With LC-ωPBE-D3(BJ)/SMD//B3LYP-D4, we obtain for Ga-O bond breaking by aqueous H₂O₂ in the Ga(OH)₂(H₂O)-OSi(OH)₃ cluster model of Ga silicate without splitting the etchant's O-O bond (3 additional explicit water molecules, 1 M etchant, pathway in which the metal first binds the incoming group) (remark: this method missed its lab check; includes the metal's uptake of water; the metal may hold too few waters; forms with a further bridge, which can be much lower, were left out) a Gibbs free energy of association of the separated reactants into the reactant complex at 25 °C of -7.0 kJ/mol, a ΔG of TS1 for Ga-O bond formation at 25 °C with respect to the separate reactants of 15.0 kJ/mol, a Gibbs free energy of the first intermediate (bond intact, new non-water ligand on the metal) relative to the separated reactants at 25 °C of 7.6 kJ/mol, a free energy of the second transition state (2 hydrogen transfers) with respect to the isolated reactants at 25 °C of 16.2 kJ/mol, a Gibbs free energy change at 25 °C from the separated reactants to the second intermediate, with the bond intact and a new non-water ligand on the metal center of 0.3 kJ/mol and a ΔG(separated reactants → TS3) at 25 °C with 2 H transfers in TS3 of 30.5 kJ/mol.
With rev-vdW-DF2, we obtain for CH₃CH₂OH adsorbed on Ru(0001) precovered with p-cymene at 0.6 molecules per nm² (1.59 nm² cell, cymene: p-cymene) a net Bader charge of the adsorbate of -0.02 e, a Δφ on adsorption of -0.34 eV and a highest-frequency harmonic mode of the adsorbate of 3388 cm⁻¹.
With ωB97M-V/SMD//B3LYP-D4 with no outer waters, we obtain for aqueous [WOF3(OH)2]²⁻ (octahedral, doublet) a W charge in Knizia's intrinsic atomic orbital scheme of 1.98 e, an average IAO charge per F ligand of -0.69 e, an IAO group charge averaged over the hydroxide ligands of -0.55 e, a q_IAO(O_oxo) of -0.82 e, a net atomic charge of the most positive H from IAO population analysis of 0.380 e and a spin population ρ_s(W) of 0.94.
Calculations on an F atom (in F4Mo; bonded to Mo; F-Mo 1.82 Å) of reacted MoF6 (split into F4Mo (on Ga and O) and 2 × F (on Ga)) on pristine (010) facet of β-phase Ga₂O₃ (0.73 nm⁻² coverage) with r2SCAN on r2SCAN+rVV10 geometries (remark: the surface is metastable, as it has a lower form; other products may be lower; less sure, as electrons probably drifted into a level that the hole pulls down) yield a Bader charge on F in the core-hole state, including the charge of the hole of 0.06 e and an adsorbate's uptake of Bader electrons in response to core ionisation (overstates the charge transfer) of 0.48.
With LAK on r2SCAN geometries, we obtain for a Ga atom (bonded to 4 O; to 5 O without the defect; 3.97 Å from the defect) at an O vacancy (charge +2; the missing O was bonded to 3 Ga; nearest metals Ga at 2.1 Å, Ga at 2.4 Å, Ga at 3.0 Å, Ga at 3.1 Å and Ga at 3.6 Å) in amorphous In-Ga oxide (In:Ga = 1:5) (remark: such values missed their lab check; a learned potential made the glass; includes a lasting rearrangement of the glass) a ⁷¹Ga C_Q of 26.9 MHz.
Calculations on the reaction MoOCl3* → MoCl3* + O* on Mo(110) precovered with 10.7 NH per nm² (1.12 nm² cell) with harmonic transition-state theory on rev-vdW-DF2 (remark: this method missed its lab check on clean surfaces' barriers; the layer rearranges into a higher form than its reference, and a lower one may exist; may be too fast, as any rise to the separated fragments isn't counted; further bonds break past the saddle) yield a decadic logarithm of the reactive sticking coefficient at 300 °C in the absence of blocking by the layer of 0.0.
Calculations on As on Se's site in zinc-blende ZnSe (F-43m) (charge -1, atom: Se with 4 Zn at 2.43 to 2.49 Å, 4.0 Å from the defect) with r2SCAN ΔSCF (remark: such values missed their lab check, which had only other elements) yield a ΔE_B(Se 3d) relative to the perfect crystal of -0.41 eV, an initial-state term of ΔE_B(Se 3d) (defective minus perfect crystal) of -0.39 eV and a final-state contribution to the Se 3d core-level shift relative to the perfect crystal of -0.02 eV.
With RPBE ΔSCF on r2SCAN+rVV10 geometries, we obtain for a Cl atom (bonded to 4 Cu of the surface; one of 2 alike) of reacted Cl2 (split into 2 × Cl (on Cu)) on pristine Cu(100) (0.99 nm⁻² coverage) (remark: other products may be lower) an E_B(Cl 2p3/2) (E_F = 0, calibrated to one experimental line) of 198.75 eV.
Calculations on N on O's site next to a vacancy of Zn in wurtzite ZnO (P63mc) (net spin 1 μB at charge 0 and 2 μB at charge -1, in a metastable form at charge 0) with HISS (remark: one charge is never the lowest (negative U); may be a broken-symmetry spin state; such values missed their lab check) yield a 0 K emission peak width (FWHM) for capture of a CBM electron by the 0 charge state of 0.48 eV.
With DD-PBE0 + transition-state theory with r2SCAN prefactors, we obtain for hydrogen interstitial (H_i) in amorphous Ga-Zn oxide with Ga:Zn = 1:5 (realization no. 2 of the 150-atom cell) (remark: a learned potential made the glass; the activation energy is too high, to judge by measurements) a log10 of the defect diffusivity in cm²/s, charge +1, 100 °C of -22.9, a log10 of the defect diffusivity in cm²/s, charge +1, 200 °C of -18.2, a log10 of the defect diffusivity in cm²/s, charge +1, 300 °C of -15.1 and a log10 of the defect diffusivity in cm²/s, charge +1, 400 °C of -12.9.
With B3LYP-D4/C-PCM, we obtain for the first transition state in the aqueous cleavage of the Sc-N bond of ScF2(H2O)-NHSc(OH)2(H2O) (a cluster model of ScN) by HCl (3 further explicit waters, etchant at 1 mol/L, its parts already together, a path on which the metal first binds the new group; at this point: Sc-Cl forms) a Sc–N(leaving group) distance of 2.194 Å, a magnitude of the imaginary wavenumber of 77 cm⁻¹, a scandium–chlorine separation along the forming bond of 3.193 Å and an angle between the forming bond and the leaving-group bond of 78 °.
Calculations on the etch step (*N)2Si(OH)2 + H2O(g) → (*N)Si(OH)3 + *NH (H2O breaking the Si-N back bond; once the site has reacted with 1 H2O) on amorphous Si₃N₄ surface terminated with 4.3 NH₂ and 4.3 NH per nm² (site: Si, initial bonds: O 1.65 Å, O 1.66 Å, N 1.74 Å, N 1.74 Å, bond broken: 1.74 Å, cell area: 1.16 nm²) with r2SCAN+rVV10 (remark: this method missed its lab check on barriers; its edge-sharing tetrahedra may be unusually reactive; one patch of a glass that a learned potential made; one site of one small amorphous model; the surface is metastable, as it has a lower form) yield a barrier height ΔE‡ above the adsorbed pre-reaction complex of 1.56 eV, an energy of the transition state with respect to the infinitely separated reactants of 0.79 eV and an E_a,rev of 1.33 eV.